Computed values

Task: estimate the CCSD(T)//ωB97X-D3(BJ) result for the gas-phase dissociative electron attachment e⁻ + BMeF → BMe + F⁻ (remark: not checked against measurements).
Answer: thermochemical threshold energy at 0 K 2.51 eV